an O vacancy near the interface of monoclinic ZrO2(001) on amorphous SiO2, 5.9 Å into the monoclinic ZrO2 from interface 2, at a site bonded to 3 Zr / r²SCAN (remark: one site in one model; shallow levels aren't counted) / stable charge q for E<sub>F</sub> at the VBM of monoclinic ZrO<sub>2</sub>: 2 e / most stable charge state with the Fermi level at the conduction-band minimum of monoclinic ZrO<sub>2</sub>: 0.00 e